DFT results

InP in F-43m, #216, Li_i at the 30° P-core Shockley partial, Burgers vector 1/6⟨112⟩, line along ⟨110⟩, glide plane (111), core structure: glide set, with its core atoms paired along the line, one defect per 16.7 Å of line; HSE06 on r²SCAN geometries (remark: not checked against measurements; includes the potential of a charged line, which depends on the cell); (+1/-1) transition level above the bulk valence band maximum for the defect at the dislocation core 0.83 eV